## CaYCuTeSe2 (space group #63), N on the Te site (N_Te), growth conditions giving the lowest defect formation energy
r²SCAN+rVV10 with HSE06 band edges results
formation energy (EF = Eg/2): 2.95 eV